DFT results

Compound	Symmetry	Functional	Result
barium magnesium antimonide (BaMg5Sb4)	I-4m2, #119	r2SCAN	electronic permittivity by r2SCAN 9.31
CoSeS	Pmn21, #31	r2SCAN	largest atomic moment 1.09 μB; magnetisation 0.24 T; size of the spin polarisation at Fermi level 100 %; lead of parallel spins over the best other order 53 meV per magnetic atom
LaAgSn intermetallic	P63mc, #186	r2SCAN	volume 26.8 Å³/atom
cesium manganese bromide (Cs2MnBr5)	P4/mmm, #123	r2SCAN+U+rVV10	density 4.03 g/cm³; energy above competing phases 36 meV/atom